Computed values

With ωB97X-V, we obtain for the initial complex formed by ReCl5 and SiH4 en route to Re(SiH3)Cl4 and HCl via gas-phase silylation (triplet) a Re–Cl separation for the bond that undergoes scission in the reaction of 2.26 Å, a MBO(Re–Cl) for the bond broken during the reaction of 1.14, a H–Si separation for the bond that undergoes scission in the reaction of 1.53 Å, a MBO(H–Si) for the bond broken during the reaction of 0.62, a rhenium–silicon distance for the bond that the reaction forms of 3.29 Å and a bond order (Mayer) of the Re–Si bond formed on going from reactants to products of 0.17.